DFT results

- GaIn4P5 (Imm2): PET-OMat-S (machine-learned potential) Debye temperature derived from elastic moduli 308.5 K
- AlGaInAs3 (Imm2): MACE-MPA-0 (machine-learned potential) Debye temperature derived from elastic moduli 268.5 K
- NaH3SeO5 (Cc): MACE-MPA-0 (machine-learned potential) Debye temperature derived from elastic moduli 306.1 K
- Zr2Ti3N5 (C2/m): PET-OMat-S (machine-learned potential) Debye temperature derived from elastic moduli 701.2 K